Simulation summary

OH-terminated amorphous Ta2O5 (4.7 OH nm⁻²), reaction [C5H7O2]* + Hf(NMe2)4 → NMe2* + [C5H7O2]Hf(NMe2)3* (Hf(NMe2)4 = tetrakis(dimethylamido)hafnium) at a full inhibitor layer of acetylacetone (enol) (bound by Hacac + OH* → C5H7O2* + H2O; 3.1 per nm²), cell footprint 1.27 nm²
functional: HSE06-D3(BJ)//r2SCAN+rVV10
remark: not checked against measurements; an unconfirmed saddle; one patch of a glass that a learned potential made; the slab has a lower form
ETS relative to the separated reactants: 0.91 eV
activation energy Ea referenced to the adsorbed state: 1.80 eV

amorphous Al2O3 with 7.2 OH per nm², reaction [C5H9O2]* + Mo(CO)6 → [C5H9O2]Mo(CO)5* + CO at a full inhibitor layer of pivalic acid (bound by tBuCOOH + OH* → C5H9O2* + H2O; 3.6 per nm²), 1.11 nm² cell
functional: rev-vdW-DF2//r2SCAN+rVV10
remark: not checked against measurements; one patch of a glass that a learned potential made; the slab has a lower form
ETS relative to the separated reactants: 1.55 eV
activation energy Ea referenced to the adsorbed state: 1.86 eV
ΔE_rxn (separated reactants → adsorbed products): 1.19 eV
ΔEr for non-interacting reactants going to non-interacting products: 1.33 eV

amorphous HfO2 with 6.7 OH per nm², reaction O-[C3H9Si]* + HfCl4 → O-HfCl3* + [C3H9Si]Cl at a full inhibitor layer of (dimethylamino)trimethylsilane (bound by SiMe3(NMe2) + H* → SiC3H9* + C2H7N; 2.5 per nm²), less one molecule per cell,, 1.19 nm² cell
functional: r2SCAN+rVV10
remark: not checked against measurements; one patch of a glass that a learned potential made
ETS relative to the separated reactants: -0.13 eV
activation energy Ea referenced to the adsorbed state: 2.28 eV
ΔE_rxn (separated reactants → adsorbed products): -1.19 eV
ΔEr for non-interacting reactants going to non-interacting products: -0.52 eV

clean Ru(0001) surface, reaction Hf(NEtMe)4 → Hf(NEtMe)3* + NEtMe* (Hf(NEtMe)4 = tetrakis(ethylmethylamido)hafnium) at a full inhibitor layer of acetylacetone (enol) (bound by Hacac → C5H7O2* + ½ H2; 2.5 per nm²), cell footprint 1.57 nm²
functional: rev-vdW-DF2//r2SCAN+rVV10
remark: not checked against measurements; the inhibitors move aside, over an unknown barrier
ETS relative to the separated reactants: 1.01 eV
activation energy Ea referenced to the adsorbed state: 2.00 eV
ΔETS, inhibited minus uninhibited surface, each at its best site: 3.32 eV
ΔE_rxn (separated reactants → adsorbed products): -0.87 eV